Simulation summary

When ZrHf$_3$Sr$_4$O$_{12}$ (P4/m, tetragonal) is calculated with LDA (remark: doubtful: it includes the strain energy of another functional's geometry), the enthalpy of formation is -3.7 eV/atom.
We ran PET-OMat-S (machine-learned potential) on the (100) surface of TaNi3 (Pmmn) (4.2 Å film) and found that its surface energy is 2.2 J/m².
When a neutral P vacancy (site 1 of 2) in Al4P3As (Amm2) (32-atom cell, from the pure elements) is calculated with PBE, the formation energy is 4.1 eV.
We ran MACE-MPA-0 (machine-learned potential) on the (010) face of KCO$_2$ (Pbam, orthorhombic) (slab thickness = 11.1 Å) and found that its surface energy is 1.2 J/m².
When a neutral vacant Mg site (VMg) (6-fold site) in Al$_2$Mg$_3$N$_4$ (C2/c, monoclinic) (36 atoms/cell) is calculated with r2SCAN (remark: doubtful: the moment doesn't fit the electron count, so bands are partly filled on this k-mesh), the calculated largest spacing between adjacent energy levels near the Fermi level is 3.403 eV and the calculated E$_{gap}$ (HOMO-LUMO) is 0.000 eV.
We ran PBE on the (010) face of HZO (HfZrO$_4$) (Pc, monoclinic) (slab thickness = 15.0 Å) and found that its E$_{vac}$ − E$_{CBM}$ is 3.6 eV.
When a film, in (010) orientation, of PtTiSi$_2$ (slab thickness of about 9 Å, indexed in the ordered cell, Si atoms nearest the surface replaced with Al) is calculated with r2SCAN, the WF is 4.6 eV.
We ran PBEsol on the (110) face of Heusler Pd$_2$LiGe (slab thickness = 6.4 Å) and found that its WF is 4.1 eV.
We ran RPBE on the (110) face of GeSiO$_4$ (I4$_1$md, tetragonal) (slab thickness = 8.6 Å) and found that its E$_{vac}$ − E$_{VBM}$ is 8.2 eV.
We ran optB88-vdW on substitutional Mg on the Hg site (MgHg) (site 2 of 2) in HgZnS$_2$ (Cm, monoclinic) (substitution level 1/9) and found that its calculated largest spacing between adjacent energy levels near the Fermi level is 0.656 eV and its calculated E$_{gap}$ (HOMO-LUMO) is 0.656 eV.
When ReW$_3$ (Immm, orthorhombic) is calculated with r2SCAN, the mean atomic volume is 16 Å3/atom.
When Ti2CSi (Pmc21) is calculated with PBEsol, the unit-cell parameter a is 3.166 Å, the b lattice parameter is 4.684 Å, the cell parameter along the c axis is 6.261 Å, the density is 4.859 g/cc, the average distance from each atom to its closest neighbor is 2.186 Å and the shortest nearest-neighbor distance is 2.036 Å.